Computed values

Sc3RhNi2 [P4/mmm], (110) surface, 8.9 Å film; LDA; calculated energy gap: 0.00 eV
K₂CdSnS₄ [No. 82], (100) slab, 7.2 Å thick film; r2SCAN; calculated energy gap: 2.32 eV; vs lab value: bulk K2CdSnS4 (monoclinic): band gap 2.2 eV
Zr2VSe6 [R-3], sheet, 1 layer; r²SCAN+D3(BJ); calculated energy gap: 0.00 eV
niobium ditelluride (NbTe₂) [No. 194]; HSE06+D3(BJ); calculated energy gap: 0.00 eV; vs lab value: NbTe2 (phase not stated): band gap 0 eV (metallic, no gap)
TaCuGe [No. 62], (001) slab, 14.7 Å thick film; HSE12s+SOC; calculated energy gap: 0.00 eV
Y2Ge3N4O3 [P-421m], (100) surface, 11.7 Å film; HSEsol; calculated energy gap: 3.30 eV
CaCoMnGe₂ [No. 119], (100) slab, 7.9 Å thick film; PBEsol; calculated energy gap: 0.00 eV
Ti₄Ru [No. 166], (10-10) slab, 7.7 Å thick film; HSE03; calculated energy gap: 0.00 eV
LaAuCu₂, thin (11-20)-oriented layer, around 9 Å in thickness, indices relative to the ordered structure's axes, outermost Au exchanged for Zn; EV93; calculated energy gap: 0.00 eV
Zn4Se3Te [I-42m]; DD-r²SCANH; calculated energy gap: 2.54 eV
HfMo₂Ga₂, thin (100)-oriented layer, around 10 Å in thickness, indices relative to the ordered structure's axes, outermost Ga exchanged for Al; PBEsol; calculated energy gap: 0.00 eV
Al₂Ge₂O₇ [No. 227]; LDA; calculated energy gap: 2.87 eV